Q: What does r2SCAN give for the (10-10) surface of Zr3Nb2Ga3B (space group P63/mcm)?
A: The surface energy σ is 1.85 J m⁻².

Task: estimate the r2SCAN result for intermetallic HfW7 (space group C2/m, monoclinic).
Answer: calculated density 18.59 g/cm^3, energy relative to competing phases 71 meV atom⁻¹, cohesive energy of the solid 7.76 eV atom⁻¹ and Fermi-level density of states 0.36 per eV per atom